Calculated properties

When the reaction Ir(MeCp)(chd)* + O* → Ir(chd)* + cyclo[C(CH3)(O)CHCHCHCH]* on Ir(211) (chd: 1,3-cyclohexadiene) is calculated with optB88-vdW//rev-vdW-DF2 (remark: the same calculation in rev-vdW-DF2 missed its lab check; the saddle is only one stage's, and another may be higher; a much lower path may exist; DFT didn't follow the whole path), the activation barrier with respect to the separately adsorbed reactants is 3.62 eV.
When the reaction of adsorbed HI with adsorbed O to form adsorbed OH and adsorbed I on ruthenium (0001) is calculated with r2SCAN+rVV10//rev-vdW-DF2 (remark: the same calculation in rev-vdW-DF2 missed its lab check), the activation barrier with respect to the separately adsorbed reactants is 0.02 eV.
We ran rev-vdW-DF2 on the reaction Mo(CH3)Cl4* + H* → MoCl4* + CH4* on Mo(321) (remark: this method missed its lab check; the barrier may be far too high, as the path may not begin at the reactant's lowest pose) and found that its activation barrier with respect to the separately adsorbed reactants is 1.36 eV.
We ran optB88-vdW//rev-vdW-DF2 on the reaction NH3* + Cl* → NH2* + HCl* on Rh(111) precovered with 4.0 Cl per nm² (1.01 nm² cell) (remark: the same calculation in rev-vdW-DF2 missed its lab check on clean surfaces' barriers; only an estimate, as no saddle converged) and found that its activation barrier with respect to the separately adsorbed reactants is 1.68 eV.